First-principles data

formula; space group; functional; remark; result
AgPbCl3; Pm; r2SCAN meta-GGA; -; highest zone-center phonon frequency of the computed cell 225.5 cm⁻¹
ordered K3AuSe0.5S1.5; R3; r2SCAN meta-GGA; -; "highest zone-center phonon frequency of the computed cell 342.9 cm⁻¹; mixing energy relative to K3AuSe2 and K3AuS2 in the R-3c structure 1.352 meV per atom"
Ba2TeBr2; R-3m; MACE-MPA-0+D3(BJ) (machine-learned potential); -; highest zone-center phonon frequency of the computed cell 127.4 cm⁻¹
NaLi5O6; Cm; MACE-MPA-0 (machine-learned potential); -; "highest zone-center phonon frequency of the computed cell 828.7 cm⁻¹; mixing energy relative to LiO and NaO in the C2/m structure 19.07 meV per atom"
SbAsN2O2; P1; r2SCAN meta-GGA; -; "highest zone-center phonon frequency of the computed cell 957.4 cm⁻¹; mixing energy relative to SbNO and AsNO in the Cc structure -9.640 meV per atom"
KCP; Cc; MACE-MPA-0 (machine-learned potential); -; highest zone-center phonon frequency of the computed cell 1104 cm⁻¹
ordered Mg0.2Zn0.8Se0.2S0.4Te0.4; Cm; HSE06 hybrid DFT; -; "highest zone-center phonon frequency of the computed cell 333.9 cm⁻¹; mixing energy relative to MgZn4Se3Te2 and MgZn4S3Te2 in the Cm structure -5.838 meV per atom"
ZnCN2; C2/m; DFT (PBEsol); doubtful: it relaxed to a cell whose proportions differ from the given one's by over 8%; highest zone-center phonon frequency of the computed cell 2073 cm⁻¹